| Formula | Space group | System | Functional | Result |
|---|---|---|---|---|
| orthorhombic ZrCrSi4C6 | Pmm2 | - | hybrid DFT (HSE06) | density of states within about 0.4 eV of the Fermi energy 0.076 states/eV per atom; spin polarization ratio near the Fermi energy 57.54 %; maximum local spin moment 2.168 μ_B |
| Ir3Rh3Pt2Al8 | C2/m | - | r²SCAN+SOC | density of states within about 0.4 eV of the Fermi energy 0.265 states/eV per atom |
| monoclinic Pd5AuAgIn5 | Cm | -0.5% isotropic strain within the (100) plane | DFT (PBEsol) | density of states within about 0.4 eV of the Fermi energy 0.378 states/eV per atom; strain energy 0.698 meV/atom; mean in-plane stress σ_∥ (positive = tensile) -0.992 GPa |
| Zr2PdAuGa2 | P-3m1 | P-3m1 order with 25% unlike pairs | MS-PBEl | density of states within about 0.4 eV of the Fermi energy 0.524 states/eV per atom |